Calculated properties

Q: What does transition-state theory on r2SCAN+rVV10 give for (2,4-dimethylpentadienyl)(ethylcyclopentadienyl)ruthenium adsorbed on clean Mo(110) (1.12 nm² cell, gas at 10 Pa) (remark: crowded by its periodic images; the adsorbed molecule has a nearly broken bond)?
A: The log₁₀ of the equilibrium fractional surface coverage of the undissociated molecule at 250 °C, reactions excluded is 0.0.

Q: What does transition-state theory on r2SCAN+rVV10 give for the reaction MoO2Br* + H2 → MoHO2* + HBr on amorphous Al$_2$O$_3$ with 7.2 OH nm⁻² after the reaction O-H* + MoO$_2$Br$_2$ → O-MoO$_2$Br* + HBr (1.11 nm² cell, gas at 10 Pa) (remark: not checked against measurements; one patch of a glass that a learned potential made; the slab has a lower form)?
A: The Arrhenius parameter E$_a$ for the rate constant from the adsorbed state at 250 °C is 1.61 eV, the log10 A (s⁻¹), reaction from the adsorbed state, 250 °C is 10.7, the log k (base 10, k in s⁻¹) for the surface reaction from the adsorbed state at 250 °C is -4.8, the lg(k$_{rev}$/s⁻¹), T = 250 °C is 8.3, the k$_B$ T² d ln k$_{des}$/dT for the gaseous product at 250 °C is 0.23 eV and the log10 of the prefactor of desorption of the gaseous product in s⁻¹ at 250 °C is 14.3.

Q: What does transition-state theory on r2SCAN+rVV10 give for the reaction C4H9S* + H2O → BuSH + OH* at a full inhibitor layer of butanethiol (bound by BuSH → C4H9S* + ½ H2; 5.4 per nm²) on clean Pt(111) (1.67 nm² cell, gas at 10 Pa) (remark: this method missed its lab check on layers' densities and losses; the reference surface relaxed to a lower form)?
A: The Arrhenius parameter E$_a$ for the rate constant from the adsorbed state at 250 °C is 1.82 eV, the log10 A (s⁻¹), reaction from the adsorbed state, 250 °C is 12.1, the log k (base 10, k in s⁻¹) for the surface reaction from the adsorbed state at 250 °C is -5.5, the lg(k$_{rev}$/s⁻¹), T = 250 °C is 12.5 and the log10 of the reactive uptake coefficient at 250 °C is -19.2.

Task: estimate the transition-state theory on HSE06-D3(BJ)//r2SCAN+rVV10 result for the reaction O-H* + Ir(MeCp)(chd) → O-Ir(chd)* + MeCpH (Ir(MeCp)(chd) = (1,3-cyclohexadiene)(methylcyclopentadienyl)iridium) on amorphous SiO$_2$ surface with an OH density of 4.1 nm⁻² (1.45 nm² cell, gas at 10 Pa) (remark: r2SCAN+rVV10 missed its lab check on sticking probabilities; a lower path may exist; one patch of a glass that a learned potential made; the slab has a lower form).
Answer: log10 of the net rate per site in s⁻¹ at 150 °C, ignoring competing reactions -10.1, log10 of the net rate per site in s⁻¹ at 250 °C, ignoring competing reactions -8.3, log10 of the net rate per site in s⁻¹ at 350 °C, ignoring competing reactions -7.1 and log10 of the net rate per site in s⁻¹ at 450 °C, ignoring competing reactions -6.2

Q: What does r2SCAN+rVV10 give for MoOCl4 adsorbed on hydroxyl-covered ($\bar{1}$11) face of monoclinic-phase HfO$_2$ with 2.3 singly coordinated and 2.3 bridging OH species per nm² (1.31 nm² cell) (remark: not checked against measurements; includes a surface proton's move; the adsorbed molecule has a nearly broken bond)?
A: The molecular adsorption energy, E(surface + molecule) − E(surface) − E(molecule) is -2.60 eV.

Q: What does r2SCAN+rVV10 give for triisobutylaluminium adsorbed on a full inhibitor layer of (dimethylamino)trimethylsilane (bound by SiMe3(NMe2) → SiC5H14N* + ½ H2; 1.9 per nm²), less one molecule per cell, on bare Ru(0001) (1.57 nm² cell) (remark: not checked against measurements)?
A: The molecular adsorption energy, E(surface + molecule) − E(surface) − E(molecule) is -2.29 eV.

Q: What does optB88-vdW//r2SCAN+rVV10 give for the reaction Ru(tmm)(CO)3 → Ru(tmm)(CO)2* + CO* (Ru(tmm)(CO)3 = tricarbonyl(trimethylenemethane)ruthenium) at a full inhibitor layer of isopropanol (bound by iPrOH → C3H7O* + ½ H2; 3.4 per nm²), less one molecule per cell, on clean Cu(111) (1.48 nm² cell) (remark: not checked against measurements; the inhibitors move aside, over an unknown barrier; the top may be a constrained point on the way into the layer)?
A: The TS energy relative to separated reactants is 0.12 eV and the change in transition-state energy due to the inhibitor (inhibited − uninhibited, most favorable site on each) is 0.16 eV.

Q: What does transition-state theory on optB88-vdW//r2SCAN+rVV10 give for the reaction N-H* + Hf(OtBu)4 → N-Hf(OtBu)3* + tBuOH (Hf(OtBu)4 = tetrakis(tert-butoxo)hafnium) on a-Si$_3$N$_4$ with 4.3 F/nm² and 4.3 NH/nm² (1.16 nm² cell, gas at 10 Pa) (remark: not checked against measurements; its edge-sharing tetrahedra may be unusually reactive; one patch of a glass that a learned potential made; the slab has a lower form)?
A: The k$_B$ T² d ln k$_{des}$/dT for the gaseous product at 250 °C is 0.83 eV and the log10[k$_{des}$(product) (s⁻¹)] at 250 °C is 9.9.